## HgZnSSe (P3m1)
vdW-DF2 results
remark: without LO-TO splitting
highest zone-center phonon: 259 cm⁻¹